Calculated properties

silicon carbide (SiC) [F$\bar{4}$3m, no. 216], Al interstitial at the Si-core 90° Shockley partial dislocation, Burgers vector 1/6⟨112⟩, line along ⟨110⟩, glide plane (111), core structure: glide set, with the double-period reconstruction, one defect per 12.3 Å of line; DFT (r2SCAN) (remark: this method missed its lab check in Si); binding energy to the dislocation (positive = attractive) at a Fermi level 0.52 eV above the VBM: 0.93 eV; binding energy to the dislocation (positive = attractive) at a Fermi level 1.72 eV above the VBM: 2.79 eV